DFT results

Task: estimate the r2SCAN on HSE06 geometries result for a pair made of a gallium monovacancy and tin on the gallium site in gallium(III) arsenide (charge 0, spin 1, about Cs symmetry, nucleus: As with 3 Ga at 2.44 to 2.46 Å, 3.71 Å from the atom with the most spin, mean of 2 alike) (remark: probably depends on the cell's size; the isotropic part lacks core polarization; in a test radical the isotropic part was over 25% off the all-electron value).
Answer: isotropic ⁷⁵As hyperfine coupling a 177 MHz and axial ⁷⁵As hyperfine coupling b (A∥ = a + 2b) 46.7 MHz